an antiparallel-stacked PtS₂ bilayer in the AbC AcB configuration (notation starts at the bottom, capitals mark anions, charge added by symmetric dual gating, carriers thermalized at 300 K, structure kept fixed) was studied in rev-vdW-DF2 (remark: not checked against measurements), where its fractional carrier population of layer 1 from the bottom at an n-type doping of 0.3×10¹³ cm⁻² equals 0.42, its fractional carrier population of layer 2 from the bottom at an n-type doping of 0.3×10¹³ cm⁻² equals 0.58, its fractional carrier population of layer 1 from the bottom at an n-type doping of 1×10¹³ cm⁻² equals 0.42, its fractional carrier population of layer 2 from the bottom at an n-type doping of 1×10¹³ cm⁻² equals 0.58, its fractional carrier population of layer 1 from the bottom at an n-type doping of 3×10¹³ cm⁻² equals 0.43 and its fractional carrier population of layer 2 from the bottom at an n-type doping of 3×10¹³ cm⁻² equals 0.57.

a stack of two WSSe monolayers with opposing dipoles (S-W-Se/Se-W-S) in the AbA BcB arrangement (notation starts at the bottom, capitals mark anions, charge added by symmetric dual gating, carriers thermalized at 300 K, structure kept fixed) was studied in LDA (remark: not checked against measurements), where its fractional carrier population of layer 1 from the bottom at an n-type doping of 0.3×10¹³ cm⁻² equals 0.57, its fractional carrier population of layer 2 from the bottom at an n-type doping of 0.3×10¹³ cm⁻² equals 0.43, its fractional carrier population of layer 1 from the bottom at an n-type doping of 1×10¹³ cm⁻² equals 0.57, its fractional carrier population of layer 2 from the bottom at an n-type doping of 1×10¹³ cm⁻² equals 0.43, its fractional carrier population of layer 1 from the bottom at an n-type doping of 3×10¹³ cm⁻² equals 0.56 and its fractional carrier population of layer 2 from the bottom at an n-type doping of 3×10¹³ cm⁻² equals 0.44.

Within LDA, an H-type MoS₂/WS₂ heterobilayer with AbA/BaB stacking (bottom/top) (bottom-up stacking notation, uppercase anions, strained into a commensurate 1×1 cell, clamped-ion calculation with symmetric dual-gate doping and 300 K carriers) (remark: not checked against measurements) is found to have a fractional carrier population of layer 1 from the bottom at an n-type doping of 0.3×10¹³ cm⁻² of 0.71, a fractional carrier population of layer 2 from the bottom at an n-type doping of 0.3×10¹³ cm⁻² of 0.29, a fractional carrier population of layer 1 from the bottom at an n-type doping of 1×10¹³ cm⁻² of 0.70, a fractional carrier population of layer 2 from the bottom at an n-type doping of 1×10¹³ cm⁻² of 0.30, a fractional carrier population of layer 1 from the bottom at an n-type doping of 3×10¹³ cm⁻² of 0.67 and a fractional carrier population of layer 2 from the bottom at an n-type doping of 3×10¹³ cm⁻² of 0.33.

Within LDA, MoS₂ (4 layers, stacked AbA BcB CaC AbA) (notation starts at the bottom, capitals mark anions, charge added by symmetric dual gating, carriers thermalized at 300 K, structure kept fixed) (remark: not checked against measurements) is found to have a fractional carrier population of layer 1 from the bottom at an n-type doping of 0.3×10¹³ cm⁻² of 0.36, a fractional carrier population of layer 2 from the bottom at an n-type doping of 0.3×10¹³ cm⁻² of 0.40, a fractional carrier population of layer 3 from the bottom at an n-type doping of 0.3×10¹³ cm⁻² of 0.20, a fractional carrier population of layer 4 from the bottom at an n-type doping of 0.3×10¹³ cm⁻² of 0.05, a fractional carrier population of layer 1 from the bottom at an n-type doping of 1×10¹³ cm⁻² of 0.35 and a fractional carrier population of layer 2 from the bottom at an n-type doping of 1×10¹³ cm⁻² of 0.38.

an antiparallel-stacked SnSe₂ bilayer in the AbC AcB configuration (notation starts at the bottom, capitals mark anions, charge added by symmetric dual gating, carriers thermalized at 300 K, structure kept fixed) was studied in LDA (remark: not checked against measurements), where its fractional carrier population of layer 1 from the bottom at an n-type doping of 0.3×10¹³ cm⁻² equals 0.33, its fractional carrier population of layer 2 from the bottom at an n-type doping of 0.3×10¹³ cm⁻² equals 0.67, its fractional carrier population of layer 1 from the bottom at an n-type doping of 1×10¹³ cm⁻² equals 0.34, its fractional carrier population of layer 2 from the bottom at an n-type doping of 1×10¹³ cm⁻² equals 0.66, its fractional carrier population of layer 1 from the bottom at an n-type doping of 3×10¹³ cm⁻² equals 0.36 and its fractional carrier population of layer 2 from the bottom at an n-type doping of 3×10¹³ cm⁻² equals 0.64.